[r2SCAN+rVV10] AlN(0001) with NH₃ adsorbed on a quarter of the first-layer Al atoms and NH₂ on all the others, Cl atom (no bond to the surface; accepting 3 H bonds from N) of reacted HCl (split into Cl (with no bond to the surface) and H (on N)), coverage 1.00 per nm² (remark: the slab has an unscreened polarization field; other products may be lower): length of the shortest hydrogen bond accepted from N (H to acceptor) = 2.00 Å, height relative to the topmost heavy atom of the surface before adsorption = 2.4 Å